First-principles data

Within HISS, a regular Si-Si bond with added H and F near the interface of nitrided SiO2 on Si(001) (at a depth of 1.2 Å in the Si from interface 1) (remark: one site in one model; not checked against measurements) is found to have a binding energy (positive if bound) relative to a free H atom and a free F atom (charge 0 before and after) of 7.06 eV, a binding energy (positive if bound) relative to a free H atom and a free F atom (Fermi level at the VBM of Si) of 7.06 eV, a binding energy (positive if bound) relative to a free H atom and a free F atom (Fermi level at mid-gap of Si) of 7.06 eV and a binding energy (positive if bound) relative to a free H atom and a free F atom (Fermi level at the CBM of Si) of 7.06 eV.